Simulation summary

When CaSi on H-terminated diamond(001) is calculated with DFT-r2SCAN, the interface energy is 0.68 J/m².

When the MoSTe/WSSe vdW heterojunction is calculated with r²SCAN+rVV10 with HSE06 band edges (remark: this method failed a lab check: barrier for holes), the hole barrier from the lower sheet into the upper is -0.444 eV.

When a lead metastannate/barium titanate heterostructure, coherently strained to (001)-oriented PrScO3 is calculated with a dielectric-dependent hybrid+SOC, the hole barrier from the first layer into the second is 0.300 eV, the computed first layer's gap is 3.028 eV and the computed second layer's gap is 3.127 eV.

We ran HSE06 with r²SCAN's spin-orbit shift on the hafnium disulfide/WTeS vdW heterojunction and found that its computed lower sheet's gap is 1.649 eV and its computed upper sheet's gap is 2.007 eV.

When vanadium(100) [Im-3m] on top of tetraindium triselenide (010) [Pnnm] is calculated with r²SCAN+rVV10 with HSE06 band edges (remark: this method failed a lab check: a barrier's change between two metals on one substrate), the electron barrier is 0.07 eV and the hole barrier is 0.55 eV.

When the monolayer gallium selenide/rhodium(100) interface is calculated with r²SCAN+rVV10, the unrelaxed work of separation is 1.312 J/m², the spacing is 2.251 Å, the work function of the contact is 5.190 eV and the change of vacuum level on adding the sheet is -0.772 eV.

When P-3m1 MgAl2C2(0001) on Fm-3m Li2Te(111) is calculated with r²SCAN+rVV10, the work of separation is 0.46 J/m², the shortest distance across is 2.40 Å and the interface dipole is 0.46 eV.

When I41md NbAs(001) on Cmc21 Ge2ON2(010) is calculated with r²SCAN+rVV10 with HSE06 band edges (remark: this method failed a lab check: a barrier's change between two metals on one substrate), the electron barrier is 2.12 eV and the hole barrier is 2.34 eV.

We ran HSE06+SOC on AlAs0.25P0.75/AlAs0.5P0.5 on GaAs(110) and found that its electron barrier from the first layer into the second is 0.080 eV, its hole barrier from the first layer into the second is -0.065 eV, its computed first layer's gap is 1.983 eV and its computed second layer's gap is 1.999 eV.

We ran r²SCAN+rVV10 on gallium antimonide (100) [F-43m] on barium zinc oxysulfide (010) [Cmcm] and found that its work of separation is 0.53 J/m², its shortest distance across is 2.42 Å and its interface dipole is 0.87 eV.

When TiCu on 3C-SiC(001) is calculated with r²SCAN with HSE06 band edges (remark: this method failed its lab check), the electron barrier is 0.00 eV and the hole barrier is 2.23 eV.

We ran r²SCAN+rVV10 on titanium aluminide (101) deposited on rock salt-type niobium carbide (001) and found that its spacing is 1.58 Å.

We ran DFT-r2SCAN on the crystalline HfZrC2/a-HfSiO4 interface, interfacial oxygen 7 nm⁻² (remark: a learned potential made the glass; this method failed its lab check) and found that its effective work function is 3.991 eV.

When the MoTeSe/WSeTe vdW heterojunction is calculated with r²SCAN+rVV10, the binding energy is 17.84 meV/Å², the spacing is 3.705 Å and the interface dipole is 0.145 eV.

We ran r²SCAN with HSE06 band edges on PdCoO2 on InGaP2(001) (remark: this method failed a lab check: a barrier's change between two contacts on one III–V crystal; this method failed a lab check: a barrier's change between two nitrides or other such compounds on Si or Ge) and found that its electron barrier is 0.18 eV and its hole barrier is 1.56 eV.

We ran HSE06+SOC on an InAs1−xPx (x = 0.625)/indium phosphide heterostructure, coherently strained to (110)-oriented InP and found that its electron barrier from the first layer into the second is 0.134 eV, its hole barrier from the first layer into the second is 0.273 eV, its computed first layer's gap is 0.977 eV and its computed second layer's gap is 1.384 eV.

When a BiScxLu1−xO3 (x = 0.25)/SrHfxSn1−xO3 (x = 0.25) heterostructure, coherently strained to (001)-oriented SrHf0.25Sn0.75O3 is calculated with a dielectric-dependent hybrid+SOC (remark: this method failed a lab check: barrier for electrons), the electron barrier from the first layer into the second is 0.273 eV.

When Al0.8125Ga0.1875As0.1875Sb0.8125/InAs on GaSb(001) is calculated with HSE06+SOC, the electron barrier from the first layer into the second is -1.292 eV, the hole barrier from the first layer into the second is 0.191 eV, the computed first layer's gap is 1.363 eV and the computed second layer's gap is 0.263 eV.

When NbSi2 on InP(001) is calculated with r²SCAN with HSE06 band edges (remark: this method failed a lab check: a barrier's change between two contacts on one III–V crystal; this method failed a lab check: a barrier's change between two nitrides or other such compounds on Si or Ge), the electron barrier is 0.36 eV and the hole barrier is 0.98 eV.

When lanthanum hexaboride on O-terminated diamond(110) is calculated with DFT-r2SCAN, the interface energy is -2.64 J/m².

We ran r²SCAN+rVV10 on ruthenium diboride (110) [Pmmn] on Co2FeGa(110) [Fm-3m] and found that its work of separation is 4.23 J/m², its shortest distance across is 2.10 Å and its contact potential is 0.51 eV.

We ran dielectric-dependent PBE0 on amorphous P0.7Lu0.3O2.2 on GaN (remark: a learned potential made the glass) and found that its computed insulator gap is 9.166 eV.

When YCu2 on cadmium telluride (110) is calculated with r²SCAN with HSE06 band edges (remark: this method failed its lab check), the electron barrier is -0.03 eV and the hole barrier is 1.27 eV.

When ScZn12 on 4H-SiC(000-1) is calculated with r²SCAN with HSE06 band edges (remark: this method failed its lab check), the electron barrier is 1.86 eV and the hole barrier is 1.28 eV.